HSE06 run on Mg2ZnO3 (P4/nmm) finished: theoretical band gap = 4.08 eV
HSE06 run on Hf3Zr3GaBi2 (P-62m), neutral Bi vacancy, 27-atom cell, from the pure elements (remark: doubtful: it includes the strain energy of another functional's geometry) finished: ΔEf = 4.33 eV
mBEEF run on ScAgTe2 (P-421m), (001) slab, 13.7-Å-thick slab finished: ionization potential = 5.34 eV
PBEsol run on CaAg3Ga3 (P21/m), (001) slab, 8.9-Å-thick slab finished: near-Fermi-level density of states (DOS, window half-width ≈ 0.2 eV) = 0.389 states/eV per atom
HSE06 run on CaMgAuIn, (110) slab, ~12 Å thick, indexed on the ordered crystal's axes, outermost In replaced by Cd finished: theoretical band gap = 0.00 eV
r2SCAN+D3(BJ) run on 2H-MoSe2 (P63/mmc), Rh substituting for Mo, 1 in 8 finished: total magnetic moment per cell = 3 Bohr magnetons, largest atomic spin magnetic moment = 0.821 Bohr magnetons
r2SCAN run on NaLi2CrO4 (I-42m), (100) surface, 12.5 Å film finished: CBM depth below vacuum = 4.60 eV
HSE06 run on Rb2KOCl (Cmcm), (100) slab, 8.2-Å-thick slab finished: specific surface energy = 0.29 J/m2
r2SCAN+D3(BJ) run on W3VS4Se4 (P3m1), neutral Se-on-S antisite defect (site 3 of 4), 36-site supercell finished: average outward movement of the atoms coordinating the defect site = 0.046 Å, greatest distance moved by any host atom = 0.054 Å
optPBE-vdW run on Fe2P-type Pt2Ge, Pd substitutional on Pt (10-fold site), dopant: Pd, 8.33% (remark: doubtful) finished: near-Fermi-level density of states (DOS, window half-width ≈ 0.4 eV) = 0.275 states/eV per atom
PET-OMat-S (machine-learned potential) run on monoclinic gallium sesquisulfide, Hf substitutional on Ga (site 2 of 2), site fraction 1/12 finished: substitution energy E_sub = -1.20 eV
SOGGA run on AcLaS4, (010) slab, ~8 Å thick, indexed on the ordered crystal's axes, outermost Ac replaced by Sc finished: CBM depth below vacuum = 3.61 eV